First-principles data

bare Mo(110), reaction Mo(PhEt)2 → C16H19Mo* + H* (by C-H scission; Mo(PhEt)2 = bis(ethylbenzene)molybdenum) at a full inhibitor layer of acetic acid (bound by AcOH → C2H3O* + O* + ½ H2; 3.9 per nm²), 1.54 nm² cell, gas at 10 Pa | transition-state theory on optB88-vdW//r²SCAN+rVV10 (remark: not checked against measurements; its electronic state is in doubt; with estimated vibrations) | Arrhenius activation energy of the reaction from the adsorbed state (250 °C) 2.49 eV | log10 of the rate constant of the reaction from the adsorbed state in s⁻¹ (250 °C) -11.5
cubic aluminum phosphide, Zn replacing Al, defect charge -1, concentration 1e20 cm⁻³, carrier-phonon scattering not included | PBEsol (partly with r²SCAN force constants) + T-matrix and Boltzmann transport (remark: the same calculation in r2SCAN missed its lab check on dopants that give free carriers; the defect's scattering is probably a little low) | lattice thermal conductivity at 300 K (with only the defect's force-constant change) 75.2 W/(m K)
O diffusion in bulk fcc Rh | r2SCAN meta-GGA (remark: this method missed its lab check) | migration barrier of the interstitial O 1.53 eV
(001) face of bare monoclinic WO3, ordered monolayer of the carboxylic acid C9H18O2 (R-COOH → RCOO* + H*, R = octyl, H* on a surface anion), 1.84 molecules/nm², 1 per cell | BEEF-vdW on rev-vdW-DF2 geometries (remark: not checked against measurements; protons moved, so the layer isn't quite the equation's product) | reaction energy per molecule (from the uncoated surface and the gas, negative if favourable) -1.37 eV